Crystal & Space group & System & Functional & Remark & DFT-RPBE transition state energy for dissociative chemisorption of N$_2$ [eV] & E$_{ads}$(dissociated N$_2$, adjacent fragments, RPBE) [eV] \\
\hline
Sc2RhGa & Fm-3m & (110) surface & RPBE & on (110), nearest to Rh & 0.28 & -1.08 \\